Computed values

interstitial B at the Σ7 (321)[-111] symmetric tilt grain boundary in CsCl-type RuAl, solute in its most stable interstitial site, area per solute 1.00 nm² | r²SCAN (remark: not checked against measurements) | energy change on segregation from an interstitial site in bulk RuAl (negative if energetically favourable): -1.48 eV